Relaxed structures from a DFT study of an O vacancy near the interface of amorphous HfO2 on monolayer MoS2

They can include metastable forms and reference structures, such as a clean host or a free molecule. Learned potentials proposed many of the starting structures, and made any amorphous part.

A reaction's end (H10Hf46Mo16O95S32, charge +2), relaxed in r2SCAN+rVV10:
199
Lattice="12.6898 0 0 0 10.9897 0 0 0 19.6023" pbc="T T T"
S 1.325 1.4 1.521
S 4.481 1.408 1.525
S 7.654 1.404 1.5
S 10.851 1.414 1.534
S 2.903 4.143 1.545
S 6.067 4.142 1.51
S 9.265 4.131 1.511
S 12.438 4.136 1.512
S 1.334 6.892 1.501
S 4.47 6.912 1.536
S 7.655 6.896 1.484
S 10.848 6.88 1.471
S 2.921 9.658 1.508
S 6.068 9.661 1.528
S 9.259 9.678 1.499
S 12.45 9.656 1.476
Mo 9.248 5.982 3.035
Mo 1.332 8.725 3.049
Mo 7.661 8.727 3.042
Mo 10.859 8.722 3.015
Mo 2.902 0.487 3.084
Mo 6.076 0.493 3.08
Mo 9.244 0.5 3.064
Mo 12.429 0.474 3.072
Mo 1.32 3.227 3.092
Mo 4.495 3.234 3.088
Mo 7.664 3.236 3.058
Mo 10.848 3.244 3.087
Mo 2.907 5.981 3.085
Mo 6.079 5.984 3.058
Mo 12.433 5.98 3.052
Mo 4.495 8.738 3.083
S 1.299 1.383 4.626
S 4.49 1.4 4.645
S 7.659 1.414 4.63
S 10.823 1.397 4.639
S 6.092 4.162 4.622
S 9.244 4.169 4.619
S 12.428 4.172 4.636
S 1.321 6.901 4.623
S 4.506 6.899 4.63
S 7.672 6.904 4.598
S 10.826 6.899 4.574
S 2.901 9.638 4.632
S 6.096 9.643 4.635
S 9.264 9.615 4.557
S 12.432 9.611 4.587
S 2.916 4.151 4.655
H 9.053 10.089 6.652
H 11.334 7.36 6.856
H 8.971 3.404 7.126
O 2.351 1.805 7.262
H 6.293 5.401 7.328
O 12.168 7.465 7.335
O 11.988 10.743 7.281
O 9.205 10.738 7.352
Hf 10.725 1.204 7.533
O 12.059 2.611 7.503
O 6.674 6.272 7.518
O 3.625 6.596 7.618
O 1.601 4.751 7.69
O 4.398 9.699 7.735
O 5.309 3.823 7.803
O 8.907 2.835 7.915
O 1.956 9.782 7.948
O 5.27 1.029 8.137
Hf 3.292 0.418 8.216
Hf 1.116 2.877 8.329
Hf 3.64 4.754 8.327
Hf 12.678 9.272 8.322
O 10.999 5.02 8.367
O 7.634 8.894 8.47
Hf 6.636 2.575 8.614
Hf 0.074 5.838 8.606
Hf 3.262 8.206 8.603
Hf 6.067 10.125 8.772
O 1.289 7.54 9.063
O 7.527 0.624 9.237
Hf 7.184 6.952 9.244
O 10.465 0.714 9.431
O 9.118 6.456 9.428
O 10.761 8.824 9.384
Hf 9.147 10.022 9.389
H 0.665 1.39 9.534
O 7.445 4.465 9.541
O 5.325 8.062 9.544
O 2.909 3.194 9.581
Hf 9.556 4.447 9.599
O 0.422 4.159 9.928
H 11.992 3.373 10.021
O 3.015 0.263 10.203
O 3.743 5.521 10.202
O 0.43 9.843 10.239
O 5.96 2.526 10.464
O 11.101 3.172 10.535
O 12.249 6.58 10.492
O 3.069 8.341 10.714
O 5.702 10.595 10.666
Hf 10.236 7.364 10.949
O 8.485 8.552 10.862
O 8.571 2.668 10.96
O 6.486 6.223 11.127
Hf 1.117 0.554 11.241
Hf 0.861 8.089 11.157
Hf 10.246 1.512 11.333
Hf 4.624 7.011 11.302
O 8.88 10.93 11.31
Hf 7.071 1.028 11.378
O 10.268 5.341 11.367
Hf 3.003 3.943 11.505
Hf 6.843 4.145 11.563
Hf 12.215 4.787 11.811
Hf 4.004 10.222 11.765
O 1.547 5.33 11.981
O 1.813 2.278 12.111
O 11.653 8.335 12.122
O 12.02 0.769 12.189
O 4.917 4.183 12.317
O 2.006 10.203 12.415
O 5.178 8.661 12.465
Hf 8.283 9.287 12.774
O 4.505 0.628 12.986
O 6.883 2.391 12.994
O 8.199 4.659 13.018
O 9.316 7.386 12.987
O 1.516 7.853 12.995
O 3.778 6.549 13.122
O 7.076 10.832 13.103
O 9.798 1.681 13.299
O 12.29 3.533 13.383
O 9.964 9.838 13.541
O 12.169 6.11 13.567
O 2.826 3.995 13.708
Hf 1.85 6.065 13.992
Hf 11.064 7.953 14.081
Hf 11.19 0.368 14.171
Hf 1.345 2.583 14.174
O 6.027 5.969 14.188
Hf 8.528 3.001 14.295
Hf 5.056 7.781 14.327
Hf 5.887 0.863 14.413
Hf 8.064 6.275 14.381
O 7.202 8.307 14.366
Hf 1.609 9.429 14.376
Hf 4.682 4.457 14.487
O 12.265 9.596 14.549
O 1.712 0.522 14.64
O 3.552 9.087 14.831
O 4.799 2.469 15.135
O 10 6.141 15.121
Hf 11.563 4.759 15.186
O 0.944 4.556 15.303
O 1.363 7.52 15.347
O 12.456 1.748 15.363
O 7.51 1.751 15.51
O 10.184 3.252 15.469
O 7.787 4.514 15.489
O 3.449 5.822 15.472
O 5.717 10.27 15.616
O 10.184 0.533 15.822
O 9.948 8.695 15.862
O 2.266 2.573 16.108
O 11.991 6.572 16.338
O 5.252 7.793 16.35
O 7.867 6.918 16.453
O 5.293 4.488 16.593
Hf 7.09 8.88 16.596
O 1.636 9.656 16.62
Hf 1.277 0.7 16.717
Hf 3.899 9.497 16.844
Hf 11.226 2.079 17.062
Hf 4.242 2.431 17.102
Hf 10.175 7.095 17.1
O 8.091 10.514 17.131
O 11.838 4.094 17.154
Hf 0.824 7.722 17.233
O 3.34 0.51 17.288
Hf 1.234 3.974 17.291
Hf 7.215 5.06 17.327
O 12.076 0.104 17.408
Hf 10.262 10.17 17.368
Hf 7.749 1.531 17.494
Hf 3.808 5.979 17.451
O 1.619 5.918 17.826
O 3.063 7.903 17.784
O 5.809 1.542 17.914
O 11.61 8.434 17.929
O 0.539 2.204 18.005
O 3.251 3.988 18.035
O 7.848 3.416 18.107
O 5.658 9.444 18.118
O 9.749 1.243 18.199
O 9.172 5.646 18.213
O 8.947 8.495 18.23
O 5.682 6.074 18.494
H 5.84 10.307 18.521
H 9.544 4.877 18.664
H 5.846 6.822 19.082
H 8.819 8.321 19.169

A reaction's end (H10Hf46Mo16O95S32, charge +2), relaxed in HSE06+D3(BJ):
199
Lattice="12.6898 0 0 0 10.9897 0 0 0 19.6023" pbc="T T T"
S 1.162 1.356 1.548
S 4.333 1.361 1.54
S 7.512 1.363 1.54
S 5.923 4.098 1.531
S 12.276 4.099 1.545
S 10.694 6.847 1.518
S 1.172 6.852 1.524
S 4.323 6.864 1.542
S 7.513 6.859 1.52
S 2.76 9.613 1.526
S 5.916 9.616 1.549
S 12.282 9.619 1.518
S 10.693 1.374 1.579
S 2.744 4.097 1.553
S 9.115 4.098 1.552
S 9.097 9.634 1.552
Mo 10.699 8.682 3.045
Mo 2.751 0.443 3.08
Mo 5.923 0.449 3.083
Mo 12.277 0.436 3.09
Mo 9.09 0.46 3.092
Mo 1.166 3.188 3.093
Mo 4.341 3.191 3.077
Mo 7.511 3.196 3.073
Mo 10.696 3.207 3.106
Mo 2.754 5.937 3.073
Mo 5.926 5.941 3.057
Mo 9.097 5.946 3.06
Mo 12.28 5.941 3.066
Mo 1.175 8.684 3.055
Mo 4.338 8.693 3.075
Mo 7.498 8.684 3.06
S 1.164 1.348 4.609
S 4.334 1.36 4.618
S 7.497 1.372 4.624
S 10.679 1.363 4.64
S 2.767 4.11 4.621
S 5.927 4.12 4.601
S 9.088 4.131 4.616
S 12.285 4.134 4.625
S 1.179 6.857 4.602
S 4.347 6.854 4.599
S 7.507 6.86 4.591
S 10.681 6.859 4.586
S 2.75 9.595 4.608
S 5.927 9.599 4.617
S 9.094 9.573 4.563
S 12.28 9.569 4.583
H 9.217 10.021 6.628
H 11.302 7.398 6.926
H 0.296 0.349 6.959
H 9.003 3.455 7.083
O 2.178 1.731 7.342
O 9.483 10.606 7.346
O 12.194 10.888 7.289
H 6.321 5.428 7.388
O 12.157 7.5 7.355
O 12.072 2.565 7.472
O 6.745 6.283 7.542
Hf 10.606 1.352 7.557
O 3.612 6.613 7.64
O 1.603 4.71 7.662
O 8.951 2.794 7.792
O 5.326 3.865 7.821
O 4.401 9.746 7.764
O 1.961 9.82 7.98
O 5.281 1.066 8.143
Hf 3.303 0.469 8.261
Hf 3.628 4.758 8.324
O 11.048 4.996 8.393
Hf 0.035 9.232 8.427
Hf 1.052 2.904 8.467
O 7.672 8.941 8.476
Hf 6.65 2.609 8.62
Hf 0.11 5.836 8.605
Hf 3.292 8.237 8.612
Hf 6.092 10.163 8.771
O 1.288 7.587 9.043
O 7.585 0.638 9.165
Hf 7.251 6.995 9.252
O 10.493 0.764 9.407
O 10.826 8.879 9.404
Hf 9.184 10.041 9.409
O 7.542 4.418 9.537
O 9.172 6.462 9.469
O 5.358 8.082 9.539
H 0.663 1.346 9.606
O 2.95 3.172 9.562
Hf 9.661 4.448 9.701
O 0.591 4.306 9.955
O 3.058 0.26 10.234
O 3.743 5.526 10.194
O 0.5 9.8 10.311
O 6.005 2.529 10.464
O 12.265 6.594 10.48
O 11.15 3.236 10.651
O 3.1 8.319 10.711
O 5.775 10.621 10.662
O 8.54 8.573 10.865
O 8.601 2.651 10.963
Hf 10.287 7.382 10.982
O 6.513 6.215 11.074
Hf 0.908 8.025 11.211
Hf 1.182 0.545 11.302
Hf 10.354 1.588 11.335
Hf 4.655 7.003 11.298
O 8.936 10.955 11.297
Hf 7.156 1.059 11.383
O 10.316 5.389 11.422
Hf 3 3.985 11.499
Hf 6.874 4.149 11.557
Hf 12.256 4.718 11.722
Hf 4.079 10.235 11.779
O 1.58 5.402 12.003
O 1.843 2.304 12.112
O 11.715 8.33 12.14
O 12.079 0.761 12.213
O 4.939 4.217 12.292
O 5.221 8.653 12.453
O 2.114 10.228 12.462
Hf 8.343 9.323 12.778
O 4.578 0.644 12.981
O 6.929 2.418 12.988
O 8.224 4.685 13.013
O 9.365 7.423 12.997
O 1.584 7.889 13.031
O 3.833 6.558 13.133
O 7.141 10.866 13.103
O 9.864 1.717 13.293
O 12.369 3.577 13.396
O 10.019 9.86 13.545
O 12.242 6.153 13.628
O 2.857 4.027 13.692
Hf 1.863 6.084 14.008
Hf 11.124 7.969 14.095
Hf 11.236 0.386 14.172
Hf 1.385 2.617 14.186
O 6.079 5.994 14.188
Hf 8.593 3.037 14.286
Hf 5.1 7.798 14.325
Hf 5.944 0.904 14.407
Hf 8.118 6.305 14.392
O 7.25 8.333 14.36
Hf 1.663 9.457 14.407
Hf 4.711 4.501 14.471
O 12.319 9.622 14.542
O 1.752 0.547 14.657
O 3.609 9.107 14.844
O 4.848 2.508 15.124
O 10.06 6.191 15.133
Hf 11.626 4.796 15.189
O 1.001 4.571 15.328
O 12.506 1.773 15.367
O 1.391 7.551 15.37
O 7.569 1.79 15.496
O 10.24 3.291 15.456
O 7.859 4.554 15.491
O 3.487 5.845 15.476
O 5.777 10.307 15.608
O 10.236 0.564 15.824
O 10.037 8.721 15.875
O 2.315 2.596 16.117
O 12.045 6.556 16.411
O 5.303 7.831 16.35
O 7.912 6.963 16.46
O 5.34 4.526 16.58
Hf 7.123 8.925 16.584
O 1.694 9.682 16.637
Hf 1.333 0.727 16.725
Hf 3.947 9.514 16.85
Hf 11.283 2.1 17.057
Hf 4.295 2.454 17.093
Hf 10.236 7.128 17.122
O 8.145 10.538 17.134
O 11.895 4.092 17.159
O 3.394 0.537 17.287
Hf 1.284 3.991 17.307
Hf 7.261 5.092 17.321
Hf 0.88 7.733 17.256
O 12.126 0.136 17.415
Hf 10.32 10.2 17.361
Hf 7.807 1.563 17.477
Hf 3.854 5.992 17.455
O 3.115 7.921 17.792
O 5.866 1.564 17.897
O 1.686 5.929 17.852
O 11.681 8.459 17.944
O 0.602 2.22 18.016
O 3.311 4.002 18.037
O 7.877 3.445 18.1
O 5.707 9.507 18.112
O 9.794 1.28 18.192
O 9.212 5.673 18.22
O 9.04 8.538 18.249
O 5.721 6.083 18.507
H 5.876 10.393 18.456
H 9.577 4.894 18.647
H 5.894 6.805 19.114
H 8.928 8.431 19.195

A reaction's end (H10Hf46Mo16O95S32, charge +2), relaxed in HSE06+D3(BJ):
199
Lattice="12.6898 0 0 0 10.9897 0 0 0 19.6023" pbc="T T T"
S 1.264 1.384 1.543
S 4.428 1.392 1.544
S 7.604 1.39 1.534
S 6.016 4.127 1.536
S 9.21 4.123 1.545
S 12.376 4.124 1.54
S 1.273 6.877 1.524
S 7.604 6.883 1.519
S 10.79 6.87 1.511
S 2.862 9.643 1.528
S 6.015 9.644 1.55
S 12.386 9.644 1.509
S 9.198 9.659 1.541
S 10.791 1.4 1.567
S 2.846 4.126 1.559
S 4.419 6.896 1.553
Mo 10.801 8.709 3.035
Mo 2.846 0.473 3.082
Mo 6.02 0.477 3.082
Mo 9.187 0.485 3.08
Mo 12.375 0.461 3.081
Mo 1.264 3.213 3.09
Mo 4.438 3.219 3.085
Mo 7.608 3.222 3.068
Mo 10.792 3.232 3.097
Mo 2.85 5.965 3.079
Mo 6.023 5.969 3.063
Mo 9.192 5.97 3.054
Mo 12.378 5.966 3.061
Mo 1.274 8.711 3.051
Mo 4.437 8.723 3.08
Mo 7.601 8.712 3.057
S 1.252 1.373 4.61
S 4.433 1.386 4.62
S 7.598 1.399 4.617
S 10.773 1.386 4.627
S 2.859 4.137 4.626
S 6.029 4.146 4.605
S 9.187 4.153 4.611
S 12.379 4.157 4.619
S 1.271 6.887 4.601
S 4.444 6.885 4.607
S 7.61 6.888 4.591
S 10.776 6.886 4.574
S 2.845 9.624 4.609
S 6.031 9.628 4.618
S 9.203 9.601 4.557
S 12.382 9.6 4.577
H 9.067 10.098 6.647
H 11.371 7.369 6.824
H 8.953 3.41 7.115
O 2.338 1.815 7.275
O 12.184 7.478 7.329
O 11.984 10.747 7.276
H 6.292 5.412 7.354
O 9.209 10.737 7.353
Hf 10.727 1.205 7.528
O 12.053 2.612 7.507
O 6.696 6.272 7.526
O 3.615 6.601 7.643
O 1.596 4.761 7.707
O 4.394 9.716 7.75
O 5.306 3.843 7.826
O 8.896 2.847 7.902
O 1.956 9.796 7.949
O 5.267 1.041 8.14
Hf 3.287 0.43 8.219
Hf 1.105 2.891 8.337
Hf 3.633 4.762 8.35
Hf 12.679 9.285 8.325
O 10.998 5.048 8.374
O 7.628 8.912 8.487
Hf 6.634 2.592 8.623
Hf 0.072 5.855 8.615
Hf 3.257 8.222 8.604
Hf 6.065 10.147 8.777
O 1.279 7.566 9.071
O 7.523 0.632 9.24
Hf 7.184 6.971 9.247
O 10.46 0.721 9.426
O 9.109 6.462 9.444
O 10.764 8.829 9.384
Hf 9.152 10.029 9.391
H 0.664 1.399 9.541
O 5.322 8.066 9.545
O 2.892 3.212 9.593
O 7.458 4.454 9.555
Hf 9.562 4.461 9.602
O 0.4 4.17 9.928
H 11.984 3.406 10.035
O 3.015 0.27 10.206
O 3.744 5.516 10.226
O 0.431 9.861 10.24
O 5.97 2.534 10.474
O 11.093 3.184 10.538
O 12.266 6.591 10.505
O 3.074 8.347 10.708
O 5.704 10.604 10.668
Hf 10.245 7.372 10.947
O 8.504 8.564 10.87
O 8.573 2.666 10.974
O 6.477 6.224 11.114
Hf 1.126 0.565 11.247
Hf 0.865 8.114 11.164
Hf 10.251 1.52 11.331
Hf 4.624 7.02 11.301
O 8.885 10.939 11.308
Hf 7.079 1.037 11.381
O 10.281 5.355 11.364
Hf 3.016 3.943 11.527
Hf 6.849 4.147 11.573
Hf 12.223 4.803 11.827
Hf 4.011 10.234 11.769
O 1.553 5.315 11.998
O 1.829 2.278 12.125
O 11.659 8.342 12.118
O 12.026 0.784 12.185
O 4.93 4.181 12.334
O 2.01 10.202 12.41
O 5.166 8.664 12.467
Hf 8.297 9.299 12.777
O 4.522 0.633 12.985
O 6.898 2.394 13
O 8.201 4.668 13.03
O 9.324 7.402 12.991
O 1.532 7.852 12.993
O 3.796 6.544 13.13
O 7.085 10.837 13.098
O 9.811 1.692 13.295
O 12.305 3.546 13.388
O 9.975 9.848 13.543
O 12.177 6.118 13.579
O 2.839 4 13.716
Hf 1.86 6.07 13.996
Hf 11.069 7.975 14.071
Hf 11.202 0.381 14.164
Hf 1.354 2.592 14.18
O 6.042 5.981 14.199
Hf 8.545 3.012 14.298
Hf 5.067 7.787 14.326
Hf 5.902 0.877 14.407
Hf 8.08 6.287 14.396
O 7.212 8.314 14.364
Hf 1.617 9.43 14.378
Hf 4.691 4.475 14.494
O 12.278 9.613 14.521
O 1.717 0.521 14.642
O 3.557 9.081 14.834
O 4.817 2.479 15.141
O 10.026 6.172 15.129
Hf 11.579 4.771 15.201
O 0.958 4.553 15.306
O 1.335 7.525 15.342
O 12.47 1.75 15.358
O 7.525 1.763 15.509
O 10.202 3.267 15.461
O 7.815 4.533 15.499
O 3.452 5.83 15.477
O 5.728 10.277 15.605
O 10.205 0.542 15.818
O 10.007 8.702 15.866
O 2.277 2.569 16.106
O 12.01 6.522 16.409
O 5.257 7.811 16.351
O 7.877 6.945 16.464
O 5.305 4.507 16.59
Hf 7.077 8.902 16.594
O 1.65 9.654 16.616
Hf 1.294 0.699 16.713
Hf 3.899 9.49 16.843
Hf 11.248 2.073 17.058
Hf 4.255 2.422 17.102
Hf 10.203 7.11 17.116
O 8.106 10.515 17.125
O 11.86 4.066 17.155
Hf 0.842 7.709 17.241
O 3.35 0.51 17.285
Hf 1.248 3.966 17.293
Hf 7.23 5.072 17.332
O 12.091 0.112 17.407
Hf 10.283 10.179 17.358
Hf 7.766 1.537 17.49
Hf 3.816 5.97 17.457
O 1.649 5.904 17.837
O 3.066 7.898 17.783
O 5.825 1.539 17.909
O 11.65 8.438 17.93
O 0.566 2.194 18.003
O 3.268 3.976 18.03
O 7.846 3.421 18.102
O 5.656 9.483 18.112
O 9.76 1.247 18.189
O 9.184 5.653 18.215
O 9.009 8.521 18.247
O 5.686 6.061 18.506
H 5.822 10.364 18.473
H 9.549 4.89 18.668
H 5.847 6.755 19.15
H 8.903 8.405 19.194
